MACE-MPA-0 (machine-learned potential) predicts that IrZr3 (Pm-3n, No. 223) (remark: without LO-TO splitting) has a highest-frequency Γ mode without LO–TO splitting of 202 1/cm.
MACE-MPA-0 (machine-learned potential) predicts that VSrB4 (P6/mmm, No. 191) (remark: without LO-TO splitting) has a highest-frequency Γ mode without LO–TO splitting of 718 1/cm.
MACE-MPA-0 (machine-learned potential) predicts that CuLaGe (P-6m2, No. 187) (+1.5% isotropic strain within the (0001) plane) (remark: without LO-TO splitting) has a highest-frequency Γ mode without LO–TO splitting of 169 1/cm.
PET-OMat-S (machine-learned potential) gives InAu2 (Pnma, No. 62) (remark: without LO-TO splitting) a highest-frequency Γ mode without LO–TO splitting of 143 1/cm.
SevenNet-l3i5 (machine-learned potential) gives Sn3MgS4 (R-3m, No. 166) (remark: without LO-TO splitting) a highest-frequency Γ mode without LO–TO splitting of 257 1/cm.
DFT (PBEsol) gives PtNaO6I (P312, No. 149) (remark: without LO-TO splitting) a highest-frequency Γ mode without LO–TO splitting of 651 1/cm.
SevenNet-l3i5 (machine-learned potential) predicts that MnNaRbF5 (Pmmm, No. 47) (remark: without LO-TO splitting) has a highest-frequency Γ mode without LO–TO splitting of 550 1/cm.
DFT (PBEsol) gives In2AlCu3Co6 (C2/m, No. 12) (remark: without LO-TO splitting) a highest-frequency Γ mode without LO–TO splitting of 365 1/cm.
MACE-MPA-0 (machine-learned potential) predicts that Hf5Bi4 (I4/m) (remark: without LO-TO splitting) has a highest-frequency Γ mode without LO–TO splitting of 107 1/cm.
PET-OMat-S (machine-learned potential) gives InB6N4As3 (Imm2, No. 44) (remark: without LO-TO splitting) a highest-frequency Γ mode without LO–TO splitting of 876 1/cm.
DFT-LDA gives Sc3GeN (Pm-3m, No. 221) (remark: without LO-TO splitting) a highest-frequency Γ mode without LO–TO splitting of 577 1/cm.
DFT (PBEsol) gives K2CAs2 (C2/m, No. 12) (remark: without LO-TO splitting) a highest-frequency Γ mode without LO–TO splitting of 1104 1/cm.
MACE-MPA-0 (machine-learned potential) gives Pd2TiZr2Si3 (Cmc21, No. 36) (remark: without LO-TO splitting) a highest-frequency Γ mode without LO–TO splitting of 424 1/cm.
DFT (PBEsol) gives Ir2VTa3 (Fmm2, No. 42) (remark: without LO-TO splitting) a highest-frequency Γ mode without LO–TO splitting of 265 1/cm.
EAM (force field) predicts that Ni2PtCo5 (I4/mmm, No. 139) (remark: without LO-TO splitting) has a highest-frequency Γ mode without LO–TO splitting of 304 1/cm.
PET-OMat-S (machine-learned potential) gives Sc2TeS (R-3m, No. 166) (remark: without LO-TO splitting) a highest-frequency Γ mode without LO–TO splitting of 327 1/cm.
r2SCAN+rVV10 predicts that In4SnSe7 (P-3m1, No. 164) (remark: without LO-TO splitting) has a highest-frequency Γ mode without LO–TO splitting of 203 1/cm.
HSE06+D3 predicts that CCl3F3Si (C2/m) (at 2 GPa) (remark: without LO-TO splitting) has a highest-frequency Γ mode without LO–TO splitting of 1231 1/cm.
HSE06 hybrid DFT predicts that Al4Mo (I4/m, No. 87) (remark: without LO-TO splitting) has a highest-frequency Γ mode without LO–TO splitting of 388 1/cm.
SevenNet-l3i5 (machine-learned potential) predicts that VKTe2O8 (C2/m, No. 12) (remark: without LO-TO splitting) has a highest-frequency Γ mode without LO–TO splitting of 820 1/cm.
PET-OMat-S (machine-learned potential) gives PdNiPt10 (P2/m, No. 10) (remark: without LO-TO splitting) a highest-frequency Γ mode without LO–TO splitting of 195 1/cm.
SevenNet-0 (machine-learned potential) predicts that Al4Pt2Mn (R-3m, No. 166) (remark: without LO-TO splitting) has a highest-frequency Γ mode without LO–TO splitting of 288 1/cm.
PET-OMat-S (machine-learned potential) predicts that ScHf3P2 (P-4m2, No. 115) (remark: without LO-TO splitting) has a highest-frequency Γ mode without LO–TO splitting of 335 1/cm.
DFT-LDA predicts that Na2CdBr4 (Cmmm) (remark: without LO-TO splitting) has a highest-frequency Γ mode without LO–TO splitting of 202 1/cm.
SevenNet-0 (machine-learned potential) predicts that Pd4NiAgIn6 (I4/mmm) (remark: without LO-TO splitting) has a highest-frequency Γ mode without LO–TO splitting of 153 1/cm.
DFT (PBEsol) predicts that CrC (Fm-3m) (-2% biaxial strain in the (001) plane) (remark: without LO-TO splitting) has a highest-frequency Γ mode without LO–TO splitting of 552 1/cm.
PET-MAD-S 1.6 (machine-learned potential) predicts that RhSr2BaO5 (Immm, No. 71) (remark: without LO-TO splitting) has a highest-frequency Γ mode without LO–TO splitting of 657 1/cm.
MACE-MPA-0 (machine-learned potential) gives Cu8Ga (I4/mmm) (remark: without LO-TO splitting) a highest-frequency Γ mode without LO–TO splitting of 203 1/cm.
PET-OMat-S (machine-learned potential) predicts that Zn4Pd3CoSr2 (P-4m2, No. 115) (remark: without LO-TO splitting) has a highest-frequency Γ mode without LO–TO splitting of 223 1/cm.
optB88-vdW gives AuCuSb (F-43m) (remark: without LO-TO splitting) a highest-frequency Γ mode without LO–TO splitting of 144 1/cm.
DFT (PBEsol) predicts that AlPd2Mn (I4/mmm, No. 139) (remark: without LO-TO splitting) has a highest-frequency Γ mode without LO–TO splitting of 274 1/cm.
PET-OMat-S (machine-learned potential) predicts that Al5Ga3N7Sb (P3m1, No. 156) (remark: without LO-TO splitting) has a highest-frequency Γ mode without LO–TO splitting of 784 1/cm.